Calculated properties

Ge2SiSn [Pm], V_Sn (q = 0) (next to 3 Ge and 1 Sn), 32-atom cell, μi = μi(pure element)
functional: PET-MAD-S 1.6 (machine-learned potential)
ΔEf: 2.36 eV

As2Mo [Cmc21], (110) face, film thickness 9.3 Å
functional: WC
density of states within about 0.2 eV of the Fermi energy: 0.682 states/eV per atom